Computed values

| Formula | Space group | System | Method | Result |
|---|---|---|---|---|
| Ta2Co3NiSi6 | R3m | at 3 GPa | PBEsol | volume 13.5 Å³ per atom |
| C2 Cr2 Ta1 | R-3m | - | LDA | N(E) within ~0.2 eV of E$_{F}$ 0.948 states/eV per atom |
| cubic CsPbCl$_{3}$ | Pm-3m | +0.5% biaxial strain in the (001) plane | PBEsol | strain energy E$_{s}$ 0.256 meV atom⁻¹; mean in-plane normal stress in the tension-positive convention 0.315 GPa |
| Mg3SSe2 | Immm | - | PBEsol | formation energy -1.33 eV atom⁻¹ |